Simulation summary

With r²SCAN+rVV10, we obtain for the (110) surface of CuZn2InSe4 in I-42m a surface formation energy of 0.56 J/m^2.
With r2SCAN, we obtain for a (1 0 3) slab of Fe$_{3}$GaAl$_{2}$ in Pmmm a surface formation energy of 1.93 J/m^2.
Calculations on the (100) surface of La3AuO in Pnma with r2SCAN yield a surface formation energy of 0.94 J/m^2.
Calculations on the (321) surface of V6IrSi in Pm-3 with r2SCAN yield a surface formation energy of 3.01 J/m^2.
With r2SCAN, we obtain for the (130) surface of Ca2BeP2 in Cmc21 a surface formation energy of 0.84 J/m^2.
Calculations on the (2-1-16) surface of Li2HfI6 in R-3 with r²SCAN+D4 yield a surface formation energy of 0.16 J/m^2.
With r2SCAN, we obtain for a (1 1 4) slab of Sr$_{3}$Cu$_{4}$Ge$_{4}$ in Immm a surface formation energy of 0.84 J/m^2.
With r2SCAN, we obtain for a (1 2 1) slab of SrCa$_{3}$Sn$_{4}$O$_{12}$ in Pm a surface formation energy of 1.43 J/m^2.
With r2SCAN, we obtain for a (1 0 1) slab of La$_{3}$Ir$_{2}$Cu in Pnma a surface formation energy of 0.85 J/m^2.
With r²SCAN+rVV10, we obtain for the (100) surface of KAu2Bi4 in P42/mnm a surface formation energy of 0.44 J/m^2.
Calculations on the (10-14) surface of Sb3S2 in R-3m with r²SCAN+rVV10 yield a surface formation energy of 0.24 J/m^2.
Calculations on a (0001) slab of Sc$_{3}$IrO$_{6}$ in R$\bar{3}$ with r2SCAN (remark: may be polar) yield a surface formation energy of 1.72 J/m^2.
Calculations on a (1 0 2) slab of SrYPd$_{2}$ in P4/mmm with r²SCAN+rVV10 yield a surface formation energy of 1.09 J/m^2.
Calculations on a (01$\bar{1}$2) slab of AgAu$_{3}$S$_{2}$ in R$\bar{3}$m with r2SCAN (remark: may be polar) yield a surface formation energy of 0.83 J/m^2.
With r²SCAN+rVV10, we obtain for a (1 0 $\bar{1}$) slab of TiSe$_{3}$ (titanium triselenide) in P2$_{1}$/m a surface formation energy of 0.27 J/m^2.
With r2SCAN, we obtain for the (30-1) surface of Cu8Mg4Ge4AsTe15 in Cm a surface formation energy of 0.41 J/m^2.
With r2SCAN, we obtain for a (0001) slab of HfZr in P$\bar{6}$m2 a surface formation energy of 1.87 J/m^2.
With r2SCAN, we obtain for the (111) surface of RhH2 in Fm-3m a surface formation energy of 0.79 J/m^2.
Calculations on a (0 0 1) slab of DyNb$_{2}$Ga$_{4}$ in I4/mmm with r2SCAN yield a surface formation energy of 1.75 J/m^2.
Calculations on a (20$\bar{2}$5) slab of Ag$_{4}$SnP$_{10}$ in R3m with r2SCAN yield a surface formation energy of 0.62 J/m^2.
With r²SCAN+rVV10, we obtain for the (001) surface of HgCdSbCl in Pmma a surface formation energy of 0.19 J/m^2.
Calculations on a (0 0 1) slab of wittichenite BiCu$_{3}$S$_{3}$ with r²SCAN+rVV10 yield a surface formation energy of 0.59 J/m^2.
Calculations on a (1 1 2) slab of Cu$_{7}$Au in P4/mmm with r²SCAN+rVV10 yield a surface formation energy of 1.73 J/m^2.
Calculations on the (301) surface of Zr4CoCu in I422 with r2SCAN yield a surface formation energy of 1.91 J/m^2.